DFT results

According to MACE-MPA-0 (machine-learned potential), In2GaP3 (I-4m2) has an elastic stiffness coefficient c44 of 43.42 GPa, a Poisson's ratio (Voigt–Reuss–Hill average) of 0.300, an empirical-model Hv of 4.977 GPa, a longitudinal sound speed in the polycrystalline material of 5.125 km s⁻¹, an aggregate shear-wave velocity VS of 2.740 km s⁻¹ and a θD from the mean sound velocity of 312.8 K.
According to EAM (force field), FeAu2Ni (P4/mmm) has an elastic stiffness coefficient c44 of 65.60 GPa, a Poisson's ratio (Voigt–Reuss–Hill average) of 0.377, a longitudinal sound speed in the polycrystalline material of 3.642 km s⁻¹, an aggregate shear-wave velocity VS of 1.621 km s⁻¹ and a θD from the mean sound velocity of 225.4 K.